Crystal  System  Method  Remark  Result
interstitial B at the coincidence interface of Al3Sc(111) with Ti(0001)  most stable interstitial site, one solute atom per 0.87 nm², matched at 1:4 surface cells, rotated by 0°, Ti strained by -1.6% and -1.6%  DFT (r2SCAN)  not checked against measurements; an idealized interface, with no sites tried inside the Ti  segregation energy from an interstitial site in bulk Al3Sc (negative if bound) -1.24 eV
interstitial H at the Σ3 (112)[1-10] symmetric tilt grain boundary in L12 Al3Sc  Γ = 1/1.64 atoms/nm²  DFT (PBEsol)  not checked against measurements  segregation energy from an interstitial site in bulk Al3Sc (negative if bound) (most stable site) -0.69 eV